DFT results

Within DFT (r2SCAN), SrZnO₂ [Pnma, No. 62] is found to have a formation energy of -2.33 eV/atom.
Ag₃ScCl₆ [R-3, No. 148] was studied in hybrid DFT (HSE06), where its formation energy equals -1.28 eV/atom.